Simulation summary

OSTi (P213) by Meep, on r2SCAN+U with the gap of HSE06 → wire-grid extinction ratio (ER) at λ = 365 nm 21.1 dB, wire-grid polarizer transmittance at 365 nm 64 %
Ag2Pb2SeTe2 (R-3m), gap: G0W0, wavelength: 365, period: 100, width: 30, height: 150 by Meep, on r2SCAN+rVV10 with the gap of G0W0 from r2SCAN → wire-grid extinction ratio (ER) at λ = 365 nm 39.5 dB, wire-grid polarizer transmittance at 365 nm 65 %
vanadium dioxide(M1), gap: own, wavelength: 365, period: 100, width: 30, height: 150 by Meep, on r2SCAN+U → wire-grid extinction ratio (ER) at λ = 365 nm 21.9 dB, wire-grid polarizer transmittance at 365 nm 69 %
Li4In7AlGe4Sb4 (R3m) by Meep, on r2SCAN+rVV10 with the gap of HSE06 → wire-grid extinction ratio (ER) at λ = 365 nm 58.8 dB, wire-grid polarizer transmittance at 365 nm 58 %
Nb8O7Tc4V2 (P4/mmm) by Meep, on r2SCAN → wire-grid extinction ratio (ER) at λ = 365 nm 37.0 dB, wire-grid polarizer transmittance at 365 nm 65 %
half-Heusler CoSbZr by Meep, on r2SCAN with the gap of HSE06 → wire-grid extinction ratio (ER) at λ = 365 nm 51.5 dB, wire-grid polarizer transmittance at 365 nm 53 %
LiNi4O8 (C2/m), gap: own, wavelength: 365, period: 100, width: 30, height: 150 by Meep, on r2SCAN+U → wire-grid extinction ratio (ER) at λ = 365 nm 30.5 dB, wire-grid polarizer transmittance at 365 nm 65 %
Rh3Ir5Sb8Se6S2 (R3) by Meep, on r2SCAN with the gap of HSE06 (remark: a lower bound) → wire-grid extinction ratio (ER) at λ = 365 nm 67.6 dB